C1 Se1 Zr2 (R-3m, No. 166), (11-20) slab, 6.9 Å slab; DFT-PBEsol; mean NN distance 2.358 angstrom; slab thickness d between the centres of the outermost atoms 5.744 angstrom; separation of the closest pair of atoms 2.221 angstrom
chalcopyrite lithium indium telluride (I-42d, No. 122), (110) slab, 4.6 Å slab; DFT-PBE; mean NN distance 2.830 angstrom; slab thickness d between the centres of the outermost atoms 2.738 angstrom; separation of the closest pair of atoms 2.819 angstrom
Co1 Ni2 Si6 (I4/mmm, No. 139), (100) slab, 3.8 Å slab; DFT-PBEsol; mean NN distance 2.284 angstrom; slab thickness d between the centres of the outermost atoms 2.055 angstrom; separation of the closest pair of atoms 2.262 angstrom
cotunnite-type lead fluoride, (010) slab, 7.7 Å slab; DFT (r2SCAN); mean NN distance 2.339 angstrom; slab thickness d between the centres of the outermost atoms 6.130 angstrom; separation of the closest pair of atoms 2.274 angstrom
Nb1 O4 Ti1 (Cmmm, No. 65), (010) slab, 6.7 Å slab; DFT (LDA); mean NN distance 1.891 angstrom; slab thickness d between the centres of the outermost atoms 6.112 angstrom; separation of the closest pair of atoms 1.841 angstrom
As1 Ga2 P1 (P3m1, No. 156), (11-20) slab, 5.9 Å slab; DFT-PBEsol; mean NN distance 2.356 angstrom; slab thickness d between the centres of the outermost atoms 4.457 angstrom; separation of the closest pair of atoms 2.304 angstrom
NiAs-type NiBi (P63/mmc), (10-10) surface, 7.1 Å film; DFT-PBEsol; mean NN distance 2.572 angstrom; slab thickness d between the centres of the outermost atoms 5.778 angstrom; separation of the closest pair of atoms 2.489 angstrom
Sb2 Sn1 Te4 (R-3m, No. 166), sheet, layer number N = 1; rVV10; mean NN distance 3.111 angstrom; height difference Δz between the highest and lowest atoms 11.31 angstrom; unit-cell parameter a 4.401 angstrom
Hg1 S2 Zn1 (P3m1, No. 156), (11-20) slab, 3.9 Å slab; DFT-PBEsol; mean NN distance 2.297 angstrom; slab thickness d between the centres of the outermost atoms 2.562 angstrom; separation of the closest pair of atoms 2.244 angstrom
Hf1 N1 Zr1 (Cmmm, No. 65), (100) slab, 11.2 Å slab; DFT (r2SCAN); mean NN distance 2.217 angstrom; slab thickness d between the centres of the outermost atoms 10.27 angstrom; separation of the closest pair of atoms 2.142 angstrom
Mg1 O2 Zn1 (Cmmm, No. 65), (100) slab, 7.8 Å slab; DFT-PBEsol; mean NN distance 1.895 angstrom; slab thickness d between the centres of the outermost atoms 6.811 angstrom; separation of the closest pair of atoms 1.879 angstrom
barium monosilicide (BaSi) (Cmcm, No. 63), (100) slab, 7.4 Å slab; DFT (r2SCAN); mean NN distance 2.919 angstrom; slab thickness d between the centres of the outermost atoms 4.928 angstrom; separation of the closest pair of atoms 2.434 angstrom
Ge1 La1 Pt2 Si1 (Pmm2, No. 25), (010) slab, 10.8 Å slab; DFT-PBEsol; mean NN distance 2.572 angstrom; slab thickness d between the centres of the outermost atoms 9.211 angstrom; separation of the closest pair of atoms 2.396 angstrom
YLuCl6 (C2), sheet, 3 layers; PBE+D3(BJ); mean NN distance 2.601 angstrom; height difference Δz between the highest and lowest atoms 14.91 angstrom; average spacing between neighboring layers 5.976 angstrom
S1 Se1 Ta1 (P6_3mc, No. 186), sheet, 2L; PBE+D3(BJ); mean NN distance 2.512 angstrom; height difference Δz between the highest and lowest atoms 9.303 angstrom; average spacing between neighboring layers 6.051 angstrom
GaAlS3 (Cm), (010) surface, 7.2 Å film; DFT-PBEsol; mean NN distance 2.267 angstrom; slab thickness d between the centres of the outermost atoms 6.438 angstrom; separation of the closest pair of atoms 2.197 angstrom
Cd3SSeTe (Imm2), (100) surface, 8.9 Å film; DFT-PBE; mean NN distance 2.616 angstrom; slab thickness d between the centres of the outermost atoms 7.131 angstrom; separation of the closest pair of atoms 2.519 angstrom
E-phase TiNiSi, (001) slab, 14.1 Å slab; DFT-PBE; mean NN distance 2.399 angstrom; slab thickness d between the centres of the outermost atoms 12.79 angstrom; separation of the closest pair of atoms 2.274 angstrom
MnP-type tungsten phosphide, (100) slab, 5.7 Å slab; DFT-PBEsol; mean NN distance 2.428 angstrom; slab thickness d between the centres of the outermost atoms 4.593 angstrom; separation of the closest pair of atoms 2.373 angstrom
Sr3P4 (Fdd2), (010) surface, 12.9 Å film; DFT (r2SCAN); mean NN distance 2.582 angstrom; slab thickness d between the centres of the outermost atoms 11.43 angstrom; separation of the closest pair of atoms 2.219 angstrom
Ru2N (R-3m), (11-20) surface, 5.5 Å film; DFT-PBE; mean NN distance 1.881 angstrom; slab thickness d between the centres of the outermost atoms 6.130 angstrom; separation of the closest pair of atoms 1.820 angstrom
PdCoO2 delafossite, (11-20) slab, 5.7 Å slab; DFT-PBE; mean NN distance 1.892 angstrom; slab thickness d between the centres of the outermost atoms 4.258 angstrom; separation of the closest pair of atoms 1.842 angstrom
zirconia (ZrO2), (100) film, thickness ≈ 9 Å, Hf substituted for the outermost Zr; DFT-PBE; mean NN distance 2.058 angstrom; height difference Δz between the highest and lowest atoms 7.373 angstrom; distance from a substituted site to the nearest host atom in the film 2.012 angstrom
Ag1 Cu1 Zr4 (C2/m, No. 12), (100) slab, 17.1 Å slab; DFT-PBEsol; mean NN distance 2.844 angstrom; slab thickness d between the centres of the outermost atoms 14.91 angstrom; separation of the closest pair of atoms 2.753 angstrom